Formula & Symmetry & System & Theory & Result \\
\hline
Y$_2$ZrAl$_6$ intermetallic & P6/mmm & - & HISS & average DOS within approximately ±0.2 eV of the Fermi level 0.256 states/eV per atom \\
barium manganese gallium germanide BaMnGa$_2$Ge & P4/mmm & biaxially strained by -1.2% in the (100) plane & AM05 & average DOS within approximately ±0.2 eV of the Fermi level 0.392 states/eV per atom; strain energy 4.331 meV/atom; ⟨σ$_∥$⟩ (tension positive) -2.929 GPa \\
Nb2Os & P-3m1 & - & SCAN+rVV10 & average DOS within approximately ±0.2 eV of the Fermi level 0.372 states/eV per atom \\
TiCoAl intermetallic & I4mm & -1% [001] uniaxial strain & DFT (r2SCAN) & average DOS within approximately ±0.2 eV of the Fermi level 0.932 states/eV per atom; mean Fermi velocity ⟨v$_F$⟩ 2.186 10⁵ m/s; directionally averaged bare plasma frequency 3.363 eV; basal-plane Drude plasma energy ħω_p 3.262 eV; Drude plasma frequency for light polarized along c 3.556 eV; bulk resistivity × MFP, directional mean 12.90 10⁻¹⁶ Ω m² \\
ScZrRuCo intermetallic & F-43m & - & DFT (PBEsol) & average DOS within approximately ±0.2 eV of the Fermi level 0.504 states/eV per atom; mean Fermi velocity ⟨v$_F$⟩ 3.524 10⁵ m/s \\
La$_2$Rh$_2$Ag intermetallic & P2/m & biaxially strained by +1.2% in the (001) plane & r²SCAN+SOC & average DOS within approximately ±0.2 eV of the Fermi level 0.552 states/eV per atom \\
Y$_4$Ru$_3$In intermetallic & P4/mmm & - & DFT (PBEsol) & average DOS within approximately ±0.2 eV of the Fermi level 0.582 states/eV per atom; polycrystalline shear modulus in the Voigt-Reuss-Hill approximation 41.33 GPa; E$_{Hill}$ 109.8 GPa; elastic constant C$_{11}$ 161.5 GPa; elastic constant C$_{12}$ 82.70 GPa; elastic constant C$_{13}$ 82.09 GPa \\
Rh2Ni4In2BC & I4/mmm & - & optB86b-vdW & average DOS within approximately ±0.2 eV of the Fermi level 0.694 states/eV per atom \\